Calculated properties

r2SCAN on HSE06 geometries run on hexagonal lanthanum oxide, complex formed by a substitutional Zr impurity at the La site and an O vacancy (Zr_La–V_O), charge +2, spin 1/2, on the O site with 4 La at a mean 2.39 Å, about C3v symmetry, nucleus: La with 6 O at 2.36 to 2.65 Å, with the most spin, mean of 3 alike (remark: hardly checked against measurements for such a metal; the orbital term is left out, and may be large; the isotropic part lacks core polarization) finished: ¹³⁹La Fermi contact hyperfine coupling = 238 MHz, anisotropic ¹³⁹La hyperfine coupling constant b (A∥ = a + 2b) = 24.2 MHz